Relaxed structures from a DFT study of the C vacancy at the Si core of the basal 90° Shockley partial in SiC (P63mc)

They can include metastable forms and reference structures, such as a clean host or a free molecule. Learned potentials proposed many of the starting structures, and made any amorphous part.

The defect in the dipole's cell (C447Si448), relaxed in r2SCAN:
895
Lattice="19.5304 -20.1947 -1.4829 17.7455 20.1947 1.5496 0 0 12.3107" pbc="T T T"
C 7.015 -2.981 -0.085
C 28.167 -2.59 -0.095
Si 5.339 -2.254 -0.106
C 19.112 -17.968 -0.039
Si 20.909 -17.345 -0.038
C 20.988 -15.452 -0.012
C 15.693 -15.422 -0.018
Si 17.466 -14.8 -0.011
Si 22.779 -14.828 -0.004
C 17.499 -12.908 0.012
C 22.813 -12.924 0.025
Si 15.735 -12.276 0.013
Si 21.04 -12.289 0.022
Si 26.388 -12.313 0.048
C 10.426 -10.418 0.023
C 15.732 -10.397 0.033
C 21.046 -10.395 0.043
Si 13.959 -9.779 0.033
Si 19.266 -9.763 0.042
C 8.645 -7.954 0.005
Si 10.417 -7.358 0.037
C 31.806 -5.306 0.017
Si 6.935 -4.854 -0.033
Si 28.165 -4.552 0.021
C 33.757 -2.806 -0.014
Si 31.992 -2.138 -0.036
C 26.395 -10.396 0.056
Si 24.613 -9.751 0.052
C 13.935 -7.901 0.052
C 19.238 -7.867 0.064
C 24.605 -7.835 0.068
C 29.965 -7.811 0.051
Si 15.689 -7.259 0.062
Si 21.008 -7.236 0.071
Si 26.389 -7.179 0.071
C 10.409 -5.509 0.062
C 15.636 -5.376 0.088
C 20.947 -5.346 0.096
C 26.369 -5.259 0.085
Si 12.135 -4.819 0.085
Si 17.382 -4.729 0.095
Si 22.711 -4.702 0.108
C 12.082 -2.934 0.134
C 17.268 -2.836 0.12
C 22.585 -2.808 0.147
Si 15.475 -2.218 0.128
Si 20.771 -2.191 0.132
Si 26.212 -2.083 0.121
C 20.57 -0.307 0.144
Si 18.765 0.322 0.133
Si 10.32 -2.407 0.156
C 15.251 -0.333 0.156
Si 13.425 0.28 0.2
Si 24.048 0.362 0.198
C 25.842 -0.227 0.301
C 9.898 -0.573 0.453
C 8.312 -0.558 1.1
C 29.635 -0.188 1.29
C 4.445 -2.877 1.445
Si 7.892 -2.392 1.441
Si 2.724 -2.214 1.447
Si 29.217 -2.039 1.445
C 2.942 -0.318 1.407
Si 4.767 0.293 1.362
Si 31.424 0.392 1.414
C 4.945 2.184 1.427
Si 6.783 2.769 1.438
Si 18.253 -17.331 1.502
C 23.661 -15.471 1.53
C 18.332 -15.44 1.524
Si 14.835 -14.776 1.525
Si 20.114 -14.812 1.53
C 14.856 -12.893 1.548
Si 13.09 -12.272 1.549
Si 7.765 -7.353 1.537
C 7.779 -5.497 1.52
C 31.006 -2.749 1.507
Si 34.684 -2.182 1.519
C 34.894 -0.288 1.482
Si 36.696 0.335 1.494
C 31.594 2.279 1.491
Si 33.368 2.885 1.506
Si 28.171 3.017 1.52
C 6.823 4.678 1.494
C 28.18 4.866 1.538
Si 29.949 5.451 1.535
Si 10.425 10.448 1.545
C 15.799 12.312 1.529
C 21.099 12.281 1.532
Si 17.585 12.932 1.526
Si 22.871 12.884 1.534
Si 12.237 12.985 1.525
C 17.648 14.825 1.503
C 22.91 14.761 1.509
Si 14.101 15.492 1.497
Si 19.44 15.451 1.498
C 19.566 17.349 1.467
Si 17.826 17.997 1.467
C 20.15 -12.914 1.556
C 25.488 -12.944 1.579
Si 18.382 -12.283 1.555
Si 23.711 -12.296 1.569
C 13.085 -10.406 1.567
C 18.384 -10.395 1.577
C 23.721 -10.39 1.587
Si 11.31 -9.808 1.565
Si 16.609 -9.765 1.576
Si 21.937 -9.756 1.585
Si 27.287 -9.742 1.597
C 11.297 -7.946 1.577
C 16.58 -7.876 1.598
C 21.919 -7.853 1.605
C 27.29 -7.814 1.606
Si 13.048 -7.299 1.593
Si 18.342 -7.244 1.605
Si 23.698 -7.211 1.611
Si 29.071 -7.155 1.591
C 13.013 -5.425 1.62
C 18.282 -5.357 1.63
C 23.655 -5.312 1.634
C 29.082 -5.216 1.574
Si 9.54 -4.918 1.602
Si 14.745 -4.752 1.631
Si 20.039 -4.716 1.638
Si 25.437 -4.646 1.638
Si 30.919 -4.649 1.555
C 10.511 2.087 1.649
C 21.249 2.226 1.648
C 26.436 2.381 1.637
Si 12.304 2.772 1.649
Si 17.7 2.837 1.642
Si 22.989 2.87 1.647
C 12.237 4.676 1.606
C 17.614 4.726 1.613
C 22.922 4.755 1.611
Si 8.629 5.291 1.562
Si 14.02 5.335 1.605
Si 19.379 5.363 1.608
Si 24.665 5.423 1.595
C 8.636 7.224 1.557
C 13.99 7.244 1.579
C 19.338 7.256 1.583
C 24.643 7.294 1.576
C 29.953 7.32 1.557
Si 12.202 7.87 1.571
Si 17.558 7.88 1.579
Si 22.869 7.889 1.579
Si 28.178 7.919 1.561
C 12.203 9.786 1.551
C 17.549 9.771 1.556
C 22.855 9.762 1.562
Si 15.775 10.41 1.551
Si 21.088 10.394 1.555
Si 26.395 10.377 1.565
C 9.558 -3.088 1.666
C 14.646 -2.859 1.664
C 19.918 -2.824 1.666
C 25.351 -2.747 1.676
Si 12.864 -2.26 1.683
Si 18.114 -2.202 1.662
Si 23.48 -2.162 1.675
C 17.915 -0.317 1.674
C 23.218 -0.284 1.725
Si 16.103 0.31 1.685
Si 21.417 0.334 1.686
C 15.937 2.203 1.652
C 12.575 -0.376 1.766
Si 10.705 0.187 1.893
Si 26.628 0.534 1.884
Si 7.497 0.208 2.747
Si 28.842 0.543 2.798
C 5.626 -0.36 2.872
C 19.114 -17.968 3.037
Si 20.91 -17.345 3.038
Si 6.936 -4.854 3.044
C 7.015 -2.981 2.993
Si 5.339 -2.254 2.972
Si 31.973 -2.141 3.041
C 32.249 -0.256 2.968
Si 2.084 0.322 2.954
Si 34.049 0.353 3.014
C 7.689 2.106 2.967
C 2.25 2.213 2.978
C 34.214 2.243 3.042
C 29.014 2.392 3.037
Si 4.063 2.827 2.974
Si 30.772 2.945 3.039
Si 5.933 5.334 3.035
C 14.975 14.845 3.04
C 20.292 14.805 3.042
Si 22.073 15.421 3.039
Si 16.782 15.467 3.036
C 16.908 17.365 3.01
C 20.989 -15.451 3.065
C 15.693 -15.421 3.06
Si 17.466 -14.8 3.066
Si 22.78 -14.827 3.073
C 17.499 -12.907 3.09
C 22.814 -12.921 3.101
Si 15.735 -12.275 3.09
Si 21.041 -12.287 3.098
Si 26.388 -12.311 3.125
C 10.426 -10.417 3.1
C 15.732 -10.396 3.11
C 21.048 -10.392 3.119
C 26.396 -10.392 3.133
Si 13.959 -9.779 3.11
Si 19.268 -9.761 3.119
Si 24.615 -9.746 3.13
C 8.645 -7.954 3.082
C 13.935 -7.901 3.129
C 19.243 -7.864 3.14
C 24.609 -7.83 3.147
C 29.965 -7.809 3.134
Si 10.416 -7.358 3.115
Si 15.689 -7.259 3.139
Si 21.014 -7.232 3.147
Si 26.393 -7.173 3.149
C 10.409 -5.509 3.139
C 31.808 -5.306 3.101
Si 28.175 -4.563 3.121
C 33.744 -2.805 3.061
C 28.172 -2.591 3.084
Si 9.546 2.695 3.14
C 9.529 4.63 3.119
C 25.548 4.824 3.135
C 30.814 4.818 3.069
Si 11.321 5.301 3.134
Si 16.709 5.354 3.146
Si 22.031 5.377 3.146
Si 27.301 5.463 3.088
C 11.31 7.226 3.112
C 16.67 7.253 3.121
C 21.995 7.263 3.121
C 27.294 7.324 3.098
Si 9.53 7.872 3.096
Si 14.883 7.876 3.115
Si 20.219 7.881 3.119
Si 25.519 7.908 3.111
C 9.534 9.797 3.085
C 14.879 9.776 3.093
C 20.206 9.765 3.098
C 25.509 9.769 3.105
Si 13.102 10.424 3.087
Si 18.437 10.403 3.091
Si 23.736 10.382 3.098
C 13.121 12.337 3.068
C 18.457 12.299 3.068
C 23.738 12.256 3.078
Si 14.918 12.949 3.063
Si 20.235 12.916 3.066
C 15.635 -5.376 3.165
C 20.959 -5.34 3.17
C 26.378 -5.253 3.166
Si 12.134 -4.819 3.163
Si 17.381 -4.728 3.172
Si 22.729 -4.695 3.18
C 12.082 -2.934 3.212
C 17.266 -2.836 3.197
C 22.618 -2.802 3.212
Si 10.32 -2.407 3.234
Si 15.474 -2.218 3.205
Si 20.786 -2.19 3.203
Si 26.226 -2.075 3.22
C 15.251 -0.333 3.233
C 20.574 -0.306 3.221
Si 18.767 0.322 3.21
C 13.244 2.173 3.201
C 18.604 2.214 3.186
C 23.869 2.254 3.193
Si 15.018 2.82 3.186
Si 20.357 2.848 3.182
Si 25.574 2.961 3.176
C 14.935 4.713 3.15
C 20.276 4.734 3.152
Si 13.425 0.28 3.278
Si 24.049 0.364 3.278
C 25.845 -0.222 3.385
C 9.898 -0.573 3.531
C 8.311 -0.558 4.178
C 29.636 -0.186 4.378
Si 4.767 0.293 4.439
C 4.445 -2.877 4.522
Si 7.892 -2.392 4.519
Si 2.723 -2.214 4.523
C 2.941 -0.318 4.484
Si 31.429 0.394 4.496
C 4.945 2.184 4.505
Si 6.783 2.769 4.515
C 19.567 17.348 4.542
Si 17.826 17.996 4.54
C 18.021 19.893 4.514
Si 18.257 -17.329 4.578
C 23.661 -15.471 4.607
C 18.334 -15.438 4.601
Si 14.837 -14.772 4.602
Si 20.115 -14.811 4.607
C 14.857 -12.891 4.625
C 20.151 -12.913 4.632
Si 13.09 -12.271 4.627
Si 18.383 -12.282 4.632
Si 23.711 -12.295 4.645
C 13.085 -10.406 4.645
Si 11.31 -9.808 4.643
Si 7.765 -7.353 4.615
C 7.779 -5.497 4.598
Si 30.923 -4.648 4.642
C 31.015 -2.747 4.604
Si 34.693 -2.182 4.588
Si 29.228 -2.034 4.605
C 34.9 -0.287 4.554
Si 36.7 0.336 4.569
C 31.595 2.281 4.571
Si 33.369 2.886 4.584
Si 28.17 3.02 4.598
C 6.823 4.679 4.572
C 28.18 4.868 4.615
Si 8.629 5.292 4.64
Si 29.949 5.452 4.613
C 8.636 7.225 4.635
C 29.953 7.32 4.634
Si 12.202 7.871 4.648
Si 28.178 7.92 4.638
C 12.203 9.787 4.629
C 17.549 9.771 4.634
C 22.855 9.762 4.64
Si 15.774 10.41 4.628
Si 21.088 10.394 4.633
Si 26.395 10.377 4.643
Si 10.425 10.451 4.624
C 15.798 12.312 4.605
C 21.099 12.281 4.61
Si 17.584 12.932 4.602
Si 22.871 12.884 4.611
Si 12.237 12.986 4.606
C 17.647 14.824 4.579
C 22.91 14.761 4.587
Si 14.099 15.491 4.576
Si 19.439 15.451 4.575
C 25.488 -12.943 4.656
C 18.384 -10.394 4.652
C 23.721 -10.389 4.663
Si 16.609 -9.765 4.653
Si 21.937 -9.756 4.662
Si 27.288 -9.74 4.675
C 11.297 -7.946 4.654
C 16.58 -7.876 4.674
C 21.92 -7.852 4.682
C 27.29 -7.812 4.685
Si 13.048 -7.298 4.67
Si 18.343 -7.244 4.681
Si 23.7 -7.21 4.689
Si 29.071 -7.152 4.676
C 13.013 -5.425 4.698
C 18.283 -5.357 4.705
C 23.658 -5.311 4.712
C 29.083 -5.211 4.672
Si 9.54 -4.918 4.679
Si 14.745 -4.752 4.708
Si 20.041 -4.716 4.711
Si 25.441 -4.644 4.718
C 9.558 -3.088 4.744
C 14.645 -2.859 4.742
C 19.921 -2.823 4.735
Si 18.116 -2.202 4.735
C 10.511 2.087 4.727
C 15.937 2.203 4.73
C 21.25 2.225 4.727
C 26.437 2.38 4.719
Si 12.304 2.772 4.726
Si 17.7 2.837 4.72
Si 22.989 2.871 4.726
C 12.237 4.676 4.683
C 17.614 4.726 4.69
C 22.922 4.755 4.689
Si 14.02 5.335 4.682
Si 19.379 5.363 4.686
Si 24.665 5.423 4.674
C 13.99 7.244 4.657
C 19.338 7.256 4.661
C 24.643 7.295 4.655
Si 17.557 7.88 4.656
Si 22.869 7.889 4.657
C 25.362 -2.746 4.766
Si 12.864 -2.26 4.761
Si 23.485 -2.161 4.757
C 12.575 -0.376 4.843
C 17.916 -0.317 4.75
C 23.219 -0.284 4.805
Si 16.103 0.31 4.763
Si 21.417 0.334 4.764
Si 10.705 0.187 4.97
Si 26.631 0.534 4.971
Si 7.496 0.208 5.824
C 5.626 -0.36 5.95
Si 28.855 0.56 5.883
Si 5.338 -2.254 6.049
C 32.271 -0.252 6.042
Si 2.085 0.322 6.031
C 7.689 2.107 6.045
C 19.116 -17.967 6.115
Si 20.911 -17.344 6.116
C 20.989 -15.451 6.142
C 15.698 -15.415 6.137
Si 17.47 -14.797 6.144
Si 22.78 -14.827 6.15
Si 6.935 -4.854 6.122
C 7.015 -2.981 6.071
C 33.777 -2.808 6.13
Si 32.022 -2.139 6.109
Si 34.063 0.356 6.088
C 2.25 2.214 6.055
C 34.22 2.246 6.119
C 29.015 2.406 6.116
Si 4.063 2.827 6.051
Si 30.776 2.951 6.117
C 30.816 4.822 6.146
Si 5.933 5.334 6.112
C 13.121 12.337 6.148
C 18.457 12.299 6.145
Si 14.918 12.948 6.141
Si 20.234 12.917 6.144
C 14.977 14.844 6.117
C 20.292 14.806 6.119
Si 22.073 15.421 6.116
Si 16.783 15.467 6.113
C 16.914 17.364 6.082
C 17.5 -12.905 6.167
C 22.814 -12.923 6.177
Si 15.736 -12.274 6.168
Si 21.041 -12.288 6.175
Si 26.388 -12.312 6.202
C 10.426 -10.417 6.178
C 15.733 -10.396 6.188
C 21.046 -10.394 6.195
C 26.395 -10.394 6.21
Si 13.959 -9.779 6.188
Si 19.266 -9.762 6.196
Si 24.614 -9.749 6.207
C 8.645 -7.954 6.16
C 13.935 -7.901 6.207
C 19.239 -7.866 6.216
C 24.607 -7.832 6.225
C 29.963 -7.803 6.219
Si 10.416 -7.358 6.193
Si 15.689 -7.259 6.216
Si 21.01 -7.235 6.223
Si 26.392 -7.175 6.228
C 10.409 -5.509 6.217
C 15.636 -5.376 6.242
C 20.95 -5.344 6.245
C 26.374 -5.253 6.249
C 31.808 -5.308 6.184
Si 12.135 -4.819 6.241
Si 17.382 -4.729 6.248
Si 28.174 -4.546 6.229
Si 9.546 2.695 6.217
C 9.529 4.63 6.197
C 14.935 4.713 6.228
C 20.276 4.734 6.23
C 25.548 4.822 6.214
Si 11.321 5.302 6.212
Si 16.709 5.354 6.224
Si 22.031 5.376 6.224
Si 27.3 5.465 6.165
C 11.309 7.226 6.189
C 16.669 7.253 6.199
C 21.995 7.262 6.2
C 27.293 7.325 6.175
Si 9.53 7.873 6.175
Si 14.883 7.876 6.193
Si 20.219 7.881 6.196
Si 25.518 7.908 6.189
C 9.534 9.799 6.164
C 14.879 9.777 6.171
C 20.206 9.765 6.175
C 25.509 9.769 6.183
Si 13.101 10.424 6.165
Si 18.437 10.403 6.169
Si 23.736 10.382 6.175
C 23.738 12.256 6.156
Si 22.716 -4.7 6.252
C 12.082 -2.934 6.289
C 17.269 -2.836 6.273
C 22.596 -2.807 6.279
C 28.194 -2.577 6.278
Si 10.32 -2.407 6.312
Si 15.475 -2.218 6.282
Si 20.777 -2.191 6.276
Si 26.226 -2.078 6.328
C 15.251 -0.333 6.31
C 20.571 -0.307 6.298
Si 18.766 0.322 6.288
C 13.244 2.173 6.278
C 18.604 2.214 6.263
C 23.869 2.252 6.271
Si 15.018 2.82 6.263
Si 20.357 2.848 6.26
Si 25.575 2.958 6.257
Si 13.425 0.28 6.355
Si 24.048 0.361 6.358
C 25.842 -0.228 6.468
C 9.898 -0.573 6.608
C 8.311 -0.558 7.256
C 29.693 -0.132 7.44
Si 4.767 0.293 7.517
C 4.444 -2.877 7.6
Si 7.892 -2.392 7.596
Si 2.723 -2.214 7.602
C 2.941 -0.318 7.562
C 34.904 -0.286 7.634
Si 36.702 0.336 7.648
Si 31.465 0.418 7.569
C 4.945 2.184 7.582
C 31.61 2.297 7.648
Si 6.783 2.769 7.593
C 6.823 4.678 7.649
C 19.568 17.348 7.619
Si 17.828 17.997 7.616
C 18.022 19.893 7.591
Si 18.259 -17.328 7.657
C 23.661 -15.471 7.685
C 18.335 -15.438 7.679
Si 14.838 -14.771 7.68
Si 20.116 -14.811 7.685
C 14.857 -12.89 7.703
C 20.151 -12.914 7.709
C 25.488 -12.945 7.733
Si 13.09 -12.271 7.705
Si 18.383 -12.282 7.71
Si 23.71 -12.299 7.722
C 13.085 -10.406 7.722
C 18.384 -10.395 7.73
C 23.717 -10.397 7.738
Si 11.31 -9.808 7.72
Si 16.609 -9.765 7.731
Si 21.933 -9.761 7.739
C 11.298 -7.946 7.732
Si 7.765 -7.353 7.693
Si 13.049 -7.298 7.748
C 7.779 -5.497 7.676
Si 30.928 -4.639 7.725
C 31.117 -2.75 7.657
Si 34.704 -2.181 7.666
Si 33.379 2.895 7.661
Si 28.168 3.025 7.676
C 28.178 4.872 7.692
Si 8.628 5.291 7.717
Si 29.949 5.454 7.69
C 8.636 7.224 7.712
C 13.99 7.244 7.735
C 19.338 7.256 7.739
C 24.643 7.294 7.732
C 29.953 7.322 7.712
Si 12.202 7.871 7.726
Si 17.558 7.88 7.734
Si 22.869 7.889 7.734
Si 28.178 7.92 7.716
C 12.202 9.787 7.707
C 17.549 9.771 7.712
C 22.855 9.762 7.717
Si 15.775 10.41 7.705
Si 21.088 10.394 7.71
Si 26.395 10.377 7.72
Si 10.424 10.451 7.705
C 15.799 12.312 7.683
C 21.099 12.281 7.687
Si 17.585 12.932 7.68
Si 22.871 12.885 7.689
Si 12.238 12.985 7.686
C 17.648 14.824 7.656
C 22.91 14.761 7.664
Si 14.105 15.491 7.654
Si 19.44 15.451 7.652
Si 27.286 -9.746 7.753
C 16.58 -7.876 7.752
C 21.91 -7.86 7.759
C 27.285 -7.817 7.765
Si 18.342 -7.245 7.759
Si 23.685 -7.225 7.766
Si 29.064 -7.15 7.765
C 13.014 -5.425 7.776
C 18.282 -5.358 7.783
C 23.628 -5.329 7.786
C 29.066 -5.185 7.77
Si 9.54 -4.918 7.757
Si 14.746 -4.752 7.786
Si 20.038 -4.718 7.789
Si 25.398 -4.676 7.786
C 9.558 -3.087 7.822
C 14.647 -2.859 7.819
C 19.92 -2.825 7.813
C 25.284 -2.779 7.816
Si 12.864 -2.26 7.838
Si 18.115 -2.203 7.814
Si 23.446 -2.171 7.826
Si 29.402 -1.968 7.757
C 17.915 -0.317 7.828
Si 16.102 0.31 7.84
Si 21.414 0.333 7.842
C 10.511 2.087 7.804
C 15.936 2.203 7.807
C 21.249 2.224 7.805
C 26.438 2.37 7.798
Si 12.304 2.772 7.804
Si 17.7 2.837 7.798
Si 22.99 2.867 7.804
C 12.237 4.676 7.761
C 17.614 4.726 7.768
C 22.922 4.752 7.768
Si 14.02 5.335 7.76
Si 19.379 5.363 7.764
Si 24.665 5.423 7.751
C 12.576 -0.376 7.921
C 23.214 -0.291 7.882
Si 10.705 0.187 8.048
Si 26.642 0.514 8.046
Si 7.496 0.208 8.902
Si 28.869 0.575 8.943
C 5.625 -0.36 9.028
C 7.014 -2.981 9.148
Si 5.338 -2.254 9.127
C 32.277 -0.249 9.124
Si 2.085 0.322 9.11
C 7.689 2.106 9.122
C 2.25 2.214 9.134
Si 4.063 2.827 9.13
C 19.115 -17.967 9.194
Si 20.911 -17.344 9.195
C 20.989 -15.451 9.22
C 15.696 -15.418 9.214
Si 17.469 -14.798 9.221
Si 22.78 -14.828 9.228
C 17.5 -12.906 9.245
Si 15.736 -12.275 9.246
C 8.645 -7.954 9.238
Si 6.935 -4.854 9.2
C 33.793 -2.81 9.217
Si 32.052 -2.141 9.192
Si 34.067 0.358 9.17
C 34.223 2.248 9.198
C 29.017 2.415 9.19
Si 30.778 2.956 9.193
C 30.817 4.825 9.223
Si 5.933 5.333 9.189
Si 27.3 5.464 9.244
C 9.533 9.795 9.242
C 14.88 9.776 9.248
Si 13.103 10.423 9.243
Si 18.437 10.403 9.247
C 13.125 12.335 9.225
C 18.457 12.299 9.223
C 23.738 12.256 9.233
Si 14.92 12.947 9.218
Si 20.235 12.917 9.222
C 14.981 14.844 9.195
C 20.292 14.806 9.197
Si 22.073 15.421 9.194
Si 16.786 15.467 9.191
C 16.921 17.364 9.161
C 22.814 -12.924 9.256
Si 21.04 -12.29 9.254
Si 26.387 -12.314 9.28
C 10.426 -10.418 9.256
C 15.733 -10.396 9.266
C 21.045 -10.396 9.274
C 26.392 -10.397 9.288
Si 13.959 -9.779 9.266
Si 19.265 -9.763 9.275
Si 24.604 -9.763 9.285
C 13.935 -7.901 9.285
C 19.237 -7.868 9.295
C 24.584 -7.859 9.302
C 29.968 -7.814 9.29
Si 10.417 -7.358 9.27
Si 15.689 -7.26 9.294
Si 21.007 -7.239 9.302
Si 26.36 -7.214 9.306
C 10.409 -5.509 9.295
C 15.636 -5.376 9.32
C 20.946 -5.348 9.325
C 26.29 -5.327 9.327
C 31.816 -5.31 9.256
Si 12.135 -4.819 9.318
Si 17.382 -4.729 9.327
Si 22.71 -4.706 9.335
Si 28.025 -4.591 9.308
C 18.603 2.214 9.341
C 23.873 2.242 9.348
Si 9.546 2.695 9.295
Si 15.018 2.82 9.341
Si 20.356 2.848 9.337
Si 25.576 2.957 9.33
C 9.529 4.63 9.274
C 14.935 4.712 9.305
C 20.275 4.734 9.307
C 25.547 4.821 9.291
Si 11.321 5.301 9.29
Si 16.709 5.354 9.301
Si 22.031 5.376 9.301
C 11.309 7.225 9.267
C 16.67 7.253 9.276
C 21.995 7.262 9.277
C 27.293 7.324 9.254
Si 9.53 7.87 9.252
Si 14.883 7.876 9.27
Si 20.219 7.881 9.274
Si 25.518 7.908 9.267
C 20.206 9.765 9.253
C 25.509 9.769 9.26
Si 23.736 10.382 9.253
C 12.082 -2.934 9.367
C 17.269 -2.836 9.351
C 22.591 -2.811 9.366
Si 10.32 -2.407 9.39
Si 15.475 -2.219 9.36
Si 20.772 -2.193 9.358
Si 26.093 -2.2 9.405
C 15.251 -0.333 9.388
C 20.569 -0.308 9.376
Si 13.425 0.28 9.433
Si 18.764 0.321 9.366
Si 24.053 0.344 9.434
C 13.244 2.173 9.356
C 25.867 -0.281 9.543
C 9.898 -0.573 9.686
C 8.312 -0.558 10.333
Si 29.345 -2 10.49
C 29.662 -0.139 10.515
C 2.941 -0.318 10.64
Si 4.766 0.293 10.595
Si 31.447 0.41 10.645
Si 18.255 -17.33 10.735
C 4.444 -2.877 10.679
C 31.075 -2.75 10.731
Si 7.892 -2.392 10.674
Si 2.723 -2.214 10.68
C 34.901 -0.286 10.717
Si 36.701 0.336 10.729
C 4.944 2.184 10.66
C 31.603 2.292 10.723
Si 6.782 2.769 10.67
Si 33.375 2.892 10.738
C 6.823 4.678 10.727
C 17.649 14.825 10.735
C 22.909 14.762 10.742
Si 14.111 15.489 10.731
Si 19.44 15.452 10.731
C 19.567 17.349 10.699
Si 17.827 17.997 10.698
C 18.021 19.893 10.671
C 23.661 -15.471 10.764
C 18.333 -15.439 10.757
Si 14.836 -14.774 10.757
Si 20.114 -14.812 10.763
C 14.857 -12.892 10.781
C 20.151 -12.914 10.788
C 25.488 -12.945 10.812
Si 13.09 -12.272 10.782
Si 18.382 -12.283 10.789
Si 23.71 -12.3 10.803
C 13.085 -10.406 10.8
C 18.384 -10.396 10.809
C 23.717 -10.398 10.822
Si 11.31 -9.808 10.798
Si 16.608 -9.766 10.81
Si 21.932 -9.763 10.819
Si 27.286 -9.748 10.831
C 11.298 -7.946 10.809
C 16.579 -7.877 10.831
C 21.908 -7.862 10.839
C 27.284 -7.822 10.838
Si 7.765 -7.353 10.77
Si 13.049 -7.299 10.826
Si 18.341 -7.246 10.838
Si 23.683 -7.227 10.845
Si 29.065 -7.161 10.819
C 7.779 -5.497 10.753
C 29.069 -5.211 10.804
Si 9.54 -4.918 10.835
Si 30.921 -4.645 10.78
Si 34.699 -2.181 10.755
Si 28.17 3.02 10.754
C 12.237 4.676 10.838
C 17.614 4.726 10.846
C 22.922 4.752 10.843
C 28.179 4.868 10.772
Si 8.628 5.29 10.795
Si 14.02 5.335 10.838
Si 19.379 5.363 10.841
Si 24.665 5.423 10.828
Si 29.949 5.453 10.769
C 8.636 7.223 10.79
C 13.99 7.243 10.812
C 19.338 7.256 10.816
C 24.643 7.294 10.81
C 29.953 7.321 10.79
Si 12.203 7.87 10.804
Si 17.558 7.88 10.812
Si 22.869 7.889 10.812
Si 28.178 7.919 10.794
C 12.203 9.785 10.784
C 17.549 9.771 10.789
C 22.855 9.762 10.795
Si 10.425 10.446 10.779
Si 15.775 10.41 10.783
Si 21.088 10.394 10.788
Si 26.395 10.377 10.798
C 15.8 12.312 10.761
C 21.099 12.281 10.765
Si 17.585 12.932 10.758
Si 22.871 12.885 10.767
Si 12.241 12.982 10.76
C 13.014 -5.425 10.853
C 18.281 -5.358 10.862
C 23.622 -5.333 10.872
Si 14.746 -4.752 10.864
Si 20.037 -4.718 10.87
Si 25.388 -4.68 10.887
C 9.558 -3.088 10.899
C 14.647 -2.859 10.897
C 19.918 -2.825 10.896
Si 12.864 -2.26 10.916
Si 18.114 -2.203 10.893
Si 23.434 -2.172 10.923
C 17.915 -0.317 10.906
Si 16.102 0.31 10.918
Si 21.413 0.334 10.918
C 10.511 2.087 10.882
C 15.936 2.203 10.885
C 21.249 2.225 10.881
C 26.438 2.37 10.867
Si 12.304 2.772 10.882
Si 17.699 2.837 10.875
Si 22.99 2.866 10.879
C 25.253 -2.786 10.952
C 12.576 -0.376 10.999
C 23.213 -0.29 10.959
Si 10.705 0.187 11.126
Si 26.639 0.52 11.117
Si 7.496 0.208 11.98
Si 28.851 0.546 12.028
C 5.626 -0.36 12.105
C 32.256 -0.253 12.2
Si 2.084 0.322 12.188
Si 34.053 0.355 12.248
C 7.689 2.106 12.2
C 2.249 2.213 12.212
Si 4.062 2.826 12.208
C 16.917 17.364 12.245
C 34.216 2.244 12.275
C 29.014 2.396 12.269
Si 30.773 2.947 12.271
C 30.815 4.82 12.301
Si 5.933 5.333 12.268
Si 27.301 5.463 12.322
C 11.31 7.225 12.345
C 27.294 7.323 12.332
Si 9.53 7.87 12.329
Si 14.883 7.876 12.348
Si 25.519 7.908 12.344
C 9.534 9.793 12.318
C 14.88 9.776 12.326
C 20.206 9.765 12.331
C 25.509 9.769 12.338
Si 13.103 10.423 12.32
Si 18.437 10.403 12.324
Si 23.736 10.382 12.331
C 13.124 12.335 12.302
C 18.457 12.299 12.301
C 23.738 12.256 12.311
Si 14.92 12.948 12.297
Si 20.235 12.917 12.3
C 14.98 14.844 12.275
C 20.292 14.806 12.275
Si 22.073 15.421 12.272
Si 16.786 15.467 12.271
C 13.244 2.173 12.434
C 18.604 2.214 12.419
C 23.869 2.252 12.425
Si 9.546 2.695 12.373
Si 15.018 2.82 12.419
Si 20.357 2.848 12.415
Si 25.575 2.957 12.405
C 9.529 4.63 12.352
C 14.935 4.712 12.383
C 20.276 4.734 12.385
C 25.548 4.822 12.367
Si 11.321 5.301 12.367
Si 16.709 5.354 12.379
Si 22.031 5.376 12.378
C 16.67 7.253 12.354
C 21.995 7.262 12.354
Si 20.219 7.881 12.352
C 18.021 19.893 13.75
